Formula & Symmetry & Theory & Result \\
\hline
TaNbRh$_{2}$In & Cmcm & r2SCAN+rVV10 & density of states within about 0.4 eV of the Fermi level 0.721 states/eV per atom \\
V$_{2}$Ru$_{2}$Co$_{3}$Pt & Fmmm & r2SCAN meta-GGA & density of states within about 0.4 eV of the Fermi level 0.837 states/eV per atom; highest zone-centre vibration of the computed cell 294.4 cm⁻¹; energy of mixing from VRuPt2 and VRuCo2 in the P4/mmm structure 12.16 meV/atom \\